Computed values

[r2SCAN] periclase (MgO), neutral O vacancy: energy of a vacancy of the most electronegative element = 7.40 eV, change of the net moment by a vacancy = 0.00 μB
[r2SCAN] TaTiC₂ in P4/mmm, neutral C vacancy: energy of a vacancy of the most electronegative element = 0.66 eV, change of the net moment by a vacancy = 0.00 μB
[r2SCAN] Ni₂Co₇ in P-31m, neutral Ni vacancy: energy of a vacancy of the most electronegative element = 1.67 eV, change of the net moment by a vacancy = -0.43 μB